K$_2$Nb$_5$O$_{15}$Y (No. 65) by r2SCAN => nearest neighbours (Nb–O) 1.90 Å, nearest neighbours (Y–O) 2.36 Å, nearest neighbours (K–O) 2.88 Å
LiScF4 (I41/a) by r2SCAN => nearest neighbours (Li–F) 1.86 Å, nearest neighbours (Sc–F) 2.09 Å
PrMnGeO5 (P-1) by r²SCAN+U => nearest neighbours (Ge–O) 1.74 Å, nearest neighbours (Mn–O) 1.87 Å, nearest neighbours (Pr–O) 2.36 Å
Cu$_3$S$_8$V$_4$ (No. 8) by r2SCAN => nearest neighbours (Cu–S) 2.20 Å, nearest neighbours (V–S) 2.32 Å
Al$_3$C$_3$Sc (No. 194) by r2SCAN => nearest neighbours (Al–C) 1.93 Å, nearest neighbours (Sc–C) 2.42 Å
AuCuO$_4$Y$_2$ (No. 187) by r2SCAN => nearest neighbours (Cu–O) 1.81 Å, nearest neighbours (Au–O) 2.02 Å, nearest neighbours (Y–O) 2.28 Å
Ba5Nb2O9(O2) (C2/c) by r2SCAN => nearest neighbours (O–O) 1.49 Å, nearest neighbours (Nb–O) 1.89 Å, nearest neighbours (Ba–O) 2.57 Å
ZrTiAs (I4/mmm) by r2SCAN => nearest neighbours (Ti–Ti) 2.67 Å, nearest neighbours (Ti–As) 2.69 Å, nearest neighbours (Zr–As) 2.77 Å
Nb$_2$O$_{13}$Se$_4$ (No. 7) by r2SCAN => nearest neighbours (Se–O) 1.63 Å, nearest neighbours (Nb–O) 1.79 Å
pseudocubic P$_4$Si$_3$ (No. 215) by r2SCAN => nearest neighbours (Si–P) 2.27 Å
Ag$_2$CdO$_4$Si (No. 82) by r2SCAN => nearest neighbours (Si–O) 1.64 Å, nearest neighbours (Cd–O) 2.19 Å, nearest neighbours (Ag–O) 2.35 Å
AsPtY (No. 194) by r2SCAN => nearest neighbours (Pt–As) 2.48 Å, nearest neighbours (Y–Pt) 3.04 Å, nearest neighbours (Y–As) 3.05 Å
AsPdSr (No. 194) by r2SCAN => nearest neighbours (Pd–As) 2.47 Å, nearest neighbours (Sr–Pd) 3.34 Å
Bi$_5$O$_9$Sr (No. 1) by r²SCAN+rVV10 => nearest neighbours (Bi–O) 2.04 Å, nearest neighbours (Sr–O) 2.55 Å
Mn$_3$O$_8$Zn$_2$ (No. 12) by r²SCAN+U => nearest neighbours (Mn–O) 1.85 Å, nearest neighbours (Zn–O) 1.94 Å
As$_2$S$_3$ (arsenious sulfide) (No. 62) by r²SCAN+rVV10 => nearest neighbours (As–S) 2.25 Å
ZnMnSn2O6 (R3) by r²SCAN+U => nearest neighbours (Sn–O) 2.03 Å, nearest neighbours (Zn–O) 2.04 Å, nearest neighbours (Mn–O) 2.11 Å
KBS$_2$ (potassium metathioborate) (No. 167) by r2SCAN => nearest neighbours (B–S) 1.77 Å, nearest neighbours (K–S) 3.23 Å
N (elemental nitrogen) (No. 136) by r²SCAN+rVV10 => nearest neighbours (N–N) 1.09 Å
F$_5$Pd$_2$Rb (No. 74) by r2SCAN => nearest neighbours (Pd–F) 1.97 Å, nearest neighbours (Rb–F) 2.90 Å
Mg$_6$SSe$_5$ (No. 12) by r2SCAN => nearest neighbours (Mg–S) 2.65 Å, nearest neighbours (Mg–Se) 2.70 Å
BaMnPr$_2$S$_5$ (No. 140) by r2SCAN => nearest neighbours (Mn–S) 2.33 Å, nearest neighbours (Pr–S) 2.81 Å, nearest neighbours (Ba–S) 3.42 Å
Ag2ZnSiTe4 (I-42m) by r²SCAN+rVV10 => nearest neighbours (Si–Te) 2.54 Å, nearest neighbours (Zn–Te) 2.68 Å, nearest neighbours (Ag–Te) 2.75 Å
F$_6$InNb (No. 225) by r2SCAN => nearest neighbours (Nb–F) 1.91 Å, nearest neighbours (In–F) 2.77 Å
beta-sodium acid sulfate by r2SCAN => nearest neighbours (H–O) 1.00 Å, nearest neighbours (S–O) 1.45 Å, nearest neighbours (Na–O) 2.35 Å
Ba$_2$CoO$_6$Sb (No. 139) by r²SCAN+U => nearest neighbours (Co–O) 1.88 Å, nearest neighbours (Sb–O) 1.98 Å, nearest neighbours (Ba–O) 2.85 Å
matlockite (PbClF) (P4/nmm) by r2SCAN => nearest neighbours (Pb–F) 2.53 Å, nearest neighbours (Pb–Cl) 3.09 Å
F$_6$LiRh (No. 148) by r2SCAN => nearest neighbours (Rh–F) 1.87 Å, nearest neighbours (Li–F) 2.01 Å
F$_4$RbV (No. 65) by r²SCAN+U => nearest neighbours (V–F) 1.89 Å, nearest neighbours (Rb–F) 3.05 Å
CoF$_6$Mg (No. 148) by r²SCAN+U => nearest neighbours (Co–F) 1.78 Å, nearest neighbours (Mg–F) 1.99 Å
Ba$_2$BiPZn (No. 11) by r²SCAN+rVV10 => nearest neighbours (Zn–P) 2.26 Å, nearest neighbours (Zn–Bi) 2.77 Å, nearest neighbours (Ba–P) 3.07 Å
AmOBr (americium(III) oxybromide) (No. 129) by r²SCAN+rVV10 => nearest neighbours (Am–O) 2.32 Å, nearest neighbours (Am–Br) 3.19 Å